Computed values

PBEsol ΔSCF on r²SCAN+rVV10 geometries predicts that a surface Ru atom (bonded to H and 9 Ru, and to C and Si of the adsorbate; 0.1 Å above the adsorbate-free surface's top heavy atom; one of 2 alike) beside the adsorbed product of the step SiMe3(NMe2) → SiMe3* + NMe2* on bare Ru(0001) (coverage 0.99 per nm²) (remark: its lab check passed, but had no case like this; the product may have lower forms) has a Ru 3d5/2 binding energy (referenced to the Fermi level, calibrated to one measured line) of 279.77 eV and a ruthenium 3d5/2 core-electron binding energy shift (ΔCEBE) from the same level in the substrate of -0.22 eV.